When Ge<sub>2</sub>O<sub>7</sub>SrZr (C2) is calculated with rigid-ion Morse (force field), the shear modulus (VRH average) is 51.28 GPa, the Hill-averaged Young's modulus is 136.1 GPa, the Poisson's ratio (Voigt–Reuss–Hill average) is 0.327, the longitudinal acoustic velocity (polycrystalline average) is 6.566 km s⁻¹, the S-wave velocity of the polycrystalline material is 3.328 km s⁻¹ and the Debye temperature from elastic constants is 458.4 K.
When B<sub>5</sub>GaP<sub>6</sub> (P31m) is calculated with r²SCAN, the ΔH<sub>f</sub> is -0.4 eV atom⁻¹.
We ran r²SCAN on AsBiOSr<sub>4</sub> (I4mm) (at the lattice parameters of Sr<sub>4</sub>PBiO) and found that its static ε<sub>r</sub> is 19.
When CaGeHIn (P3m1) is calculated with PBEsol, the calculated band gap E<sub>g</sub> is 0.4 eV.
When As<sub>2</sub>In<sub>4</sub>PSb (P-4m2) is calculated with WC, the ΔH<sub>f</sub> is -0.1 eV atom⁻¹.
When ZrWCoSi2 (I-4m2) (+3% biaxial strain in the (110) plane) is calculated with r²SCAN, the calculated band gap E<sub>g</sub> is 0.0 eV.
We ran r²SCAN on ordered ReS0.5Se0.5Te (P3m1) (remark: doubtful: it includes the strain energy of another functional's geometry) and found that its ΔH<sub>f</sub> is 0.0 eV atom⁻¹.
When Au<sub>2</sub>NbV (P4/mmm) is calculated with HSE06, the volume per atom is 16 Å³/atom.
We ran WC on Ni<sub>4</sub>SnY (Cmmm) (remark: doubtful: it includes the strain energy of another functional's geometry) and found that its ΔH<sub>f</sub> is -0.4 eV atom⁻¹.
When CuS<sub>3</sub>Sn (R-3) (-0.75% [0001] uniaxial strain) is calculated with optB88-vdW, the calculated band gap E<sub>g</sub> is 0.0 eV.
When S<sub>3</sub>SnZn (R-3) is calculated with r²SCAN, the ΔH<sub>f</sub> is -0.6 eV atom⁻¹.
We ran HSE06 on Cd<sub>6</sub>HfO<sub>8</sub> (Fm-3m) and found that its ΔH<sub>f</sub> is -1.5 eV atom⁻¹.
When AlB2-type B<sub>2</sub>Ti (-2.25% strain along the [11-20] axis, no transverse cell relaxation) is calculated with HSE06 (remark: without LO-TO splitting), the maximum zone-center phonon frequency (no LO-TO splitting) is 990 cm^-1.
When AlPt<sub>2</sub>SbZr<sub>2</sub> (I-42d) is calculated with LDA, the calculated minimum direct band gap is 1.089 eV.
We ran HSE06 on Al3GaP2Sb2 (C2) and found that its average bond length from Al to its 4 closest atoms is 2.519 Å and its average bond length from Ga to its 4 closest atoms is 2.518 Å.
We ran vdW-DF2 on Ba2InBiO6 (Fm-3m) and found that its volume per atom is 17 Å³/atom.
When Zr5Hg (P4/mmm) is calculated with PBEsol, the volume per atom is 22 Å³/atom.
We ran rVV10 on CSe<sub>2</sub>TaV (P3m1) and found that its lowest zone-centre optic mode frequency (negative when imaginary) is 99.95 cm^-1.
When Cl<sub>6</sub>CrCsNa (P312) is calculated with SevenNet-0 (machine-learned potential) (remark: without LO-TO splitting), the maximum zone-center phonon frequency (no LO-TO splitting) is 310 cm^-1.
When BGa<sub>4</sub>P<sub>4</sub>Sb (R3m) (under 6 GPa pressure) is calculated with r²SCAN, the cell parameter a is 3.740 Å, the lattice parameter c is 46.65 Å, the theoretical density is 4.718 g/cm3, the avg. NN distance r<sub>NN</sub> is 2.274 Å, the minimum first-shell coordination distance d<sub>min</sub> of Ga is 2.273 Å and the distance from Ga to its farthest first-shell neighbor is 2.468 Å.
We ran HSE06 on LaAg2Al2 (I4/mmm) (+2% uniaxial strain along [110]) and found that its calculated band gap E<sub>g</sub> is 0.0 eV.
We ran RS-DDH on AuCs<sub>3</sub>K<sub>2</sub>Sb<sub>2</sub> (R-3m) and found that its calculated band gap E<sub>g</sub> is 1.8 eV.
When Fe<sub>5</sub>Ga (Cmmm) ((001) biaxial strain, ε = +1.6%) is calculated with HSE06, the volume per atom is 13 Å³/atom.
We ran vdW-DF3-opt1 on AgK<sub>2</sub>Sb (Cmcm) (-0.75% [100] uniaxial strain) and found that its E<sub>strained</sub> − E<sub>unstrained</sub> is 0.281 meV/atom and its uniaxial tensile stress (negative in compression) is -0.307 GPa.